Relaxed structures from a DFT study of the gas-phase ligand exchange Sc(C2H5)Cl2 + Zn(C2H5)2 → Sc(C2H5)2Cl + Zn(C2H5)Cl

They can include metastable forms and fragments. Learned potentials proposed many of the starting structures.

The reactants' complex (6 C, 2 Cl, 15 H, 1 Sc and 1 Zn atoms, singlet), relaxed in ωB97X-D3(BJ):
25
pbc="F F F"
Sc -1.852 -0.218 -0.073
C -0.665 -0.806 -1.855
H 0.256 -0.96 -2.438
H -1.05 -1.835 -1.675
C -1.671 -0.002 -2.687
H -2.084 -0.576 -3.531
H -2.584 0.328 -2.134
H -1.218 0.926 -3.063
Cl -1.099 2.014 -0.004
Cl -3.894 -1.345 0.048
Zn 0.728 0.028 -0.357
C -0.35 -1.014 1.332
H 0.688 -1.166 1.664
H -0.742 -2.036 1.136
C -1.157 -0.338 2.447
H -0.635 0.551 2.827
H -2.168 0.031 2.14
H -1.386 -1.015 3.284
C 2.605 0.608 -0.338
H 2.787 1.286 -1.19
H 3.267 -0.261 -0.506
C 2.983 1.309 0.976
H 2.359 2.2 1.154
H 4.036 1.643 0.993
H 2.847 0.647 1.849
